First-principles data

Compound  Symmetry  Case  Method  Remark  CBM depth below vacuum [eV]  lab value
Ag2CO3  P21/m  (001) surface, 14.8 Å film  HSE06@PBE  -  5.3  -
SnSSe  -  2D form  HSE06  doubtful  5.1  -
Si3N4  -  (0001) film, about 7 Å thick  LDA  -  4.1  -
HfGeO4  Cmmm  (100) surface, 12.9 Å film  SCAN  -  6.5  -
As₂Se₃  -  As_Se⁰ defect (site 1 of 2) in a sheet, simulation box of 30 atoms  LAK  -  4.4  -
Mo₂S₃Se  Pmn2₁, orthorhombic  2D form, 1-layer slab  LDA  doubtful  4.5  -
In₂CTe  R3m, rhombohedral  (112̄0) slab, slab thickness = 3.9 Å  PBEsol  -  3.9  -
Ba2PCl  R-3m  (11-20) surface, 4.6 Å film  PBE  -  1.7  -
orthorhombic ZnSb  Pbca  (001) surface, 12.1 Å film  HSE06@PBE  -  4.1  -
BeCd₄Se₂Te₃  Cm, monoclinic  (010) slab, slab thickness = 6.5 Å  PBEsol+D3  -  3.8  -
NaSnN  P6₃mc, hexagonal  (112̄0) slab, slab thickness = 10.0 Å  r²SCAN  -  2.7  -
CaCdF4  P4/mmm  (101) surface, 9.5 Å film  PBE0@PBE  -  3.1  -
RbNaHI  P4mm, tetragonal  (110) slab, slab thickness = 9.2 Å  PBE  -  1.5  -
CdZnS₂  -  (112̄0)-cut slab, about 8 Å thick, orientation given in the ordered crystal's axes, with selenium in place of the outermost sulfur  HSE06@PBE  -  3.6  -
CrBr₃  R3̄, rhombohedral  2D form, N = 2 layers  LDA  -  5.0  -
Mo3Se2S4  -  sheet  RPBE  -  4.0  -
monoclinic NaOH  P2₁/m, monoclinic  (010) slab, slab thickness = 5.1 Å  PBE+D3(BJ)  -  1.7  -
CdI2-type SnSe₂  -  2D form, N = 4 layers  PBEsol+D3(BJ)  -  5.3  SnSe2 (P-3m1): electron affinity 5.18 eV (n-type)
CsI  -  (001)-cut slab, t ≈ 8 Å, outermost Cs atoms replaced with Tl  PBEsol  -  2.9  -
Ba₃ZnP₂S  P4/mmm, tetragonal  (110) slab, slab thickness = 9.9 Å  PBEsol  -  2.2  -
GaBNP  R3m, rhombohedral  (112̄0) slab, slab thickness = 9.6 Å  PBE+D4  -  4.2  -
2H-WSSe  P6₃mc, hexagonal  2D form, N = 3 layers  PBE  doubtful  5.4  -
SnGe₂  C2/m, monoclinic  (001) slab, hydrogen-terminated film, 5.4 Å thick  PBEsol  -  3.8  -
CdCl2-type CoCl₂  R3̄m, rhombohedral  2D form, N = 5 layers  rVV10  -  6.1  -